Calculated properties

one N2 molecule on free-standing graphene with a six-atom hole (one ring) | HSE06-D3(BJ) on r²SCAN+rVV10 geometries (remark: r2SCAN+rVV10 missed its lab check on the few such cases measured; one such state, which may not be the lowest) | ΔE_chem vs free gas -3.52 eV
one Ne atom on free-standing monolayer 1H-MoS2 with two S vacancies, one in each face and as close as they can be | HSE06-D3(BJ) on r²SCAN+rVV10 geometries (remark: r2SCAN+rVV10 missed its lab check on the few such cases measured; bonds of the sheet break open; partly strain, at r2SCAN+rVV10's lattice constant) | ΔETS for permeation (vs. free gas) 5.49 eV